Simulation summary

GeWO3 (space group C2/m); r²SCAN+rVV10; formation energy -1.73 eV per atom
VMnNi2Sb2 (space group I-42d, tetragonal), transition: Curie; PBE force theorem; Curie–Weiss temperature from the magnetic force theorem 467 K; magnon bandwidth W (force theorem) 210 meV; force-theorem spin wave stiffness coefficient 326 meV Å²
AgPbOBr (space group P4/nmm, tetragonal); r²SCAN+rVV10; total magnetic moment per atom 0.00 Bohr magnetons per atom
GdScSi2 (space group Pmmn, orthorhombic); DFT (PBE); incompressibility 90 GPa